| formula | space group | system | functional | result |
|---|---|---|---|---|
| Ni3Pd3Sn2 | Pm | - | LDA | theoretical band-gap energy 0.0 eV |
| Zr<sub>5</sub>Te<sub>2</sub>Se<sub>2</sub> | #12 | -1% biaxial strain in the (100) plane | LDA | average DOS within approximately ±0.2 eV of the Fermi level 0.601 states/eV per atom; energy relative to the unstrained structure 1.761 meV/atom; mean in-plane normal stress in the tension-positive convention -1.306 GPa |